DFT results

r²SCAN with HSE06 band edges gives a V_Si center in Ag2HgSiS4 [I-42m] (under the most favorable growth conditions for the defect) a defect formation energy at the valence band maximum (q = +4) of 1.50 eV, a defect formation energy at the valence band maximum (q = +3) of 0.91 eV, a defect formation energy at the valence band maximum (q = +2) of 0.63 eV, a defect formation energy at the valence band maximum (q = +1) of 1.73 eV, a defect formation energy at the valence band maximum (q = 0) of 2.08 eV and a defect formation energy at the valence band maximum (q = -1) of 3.14 eV.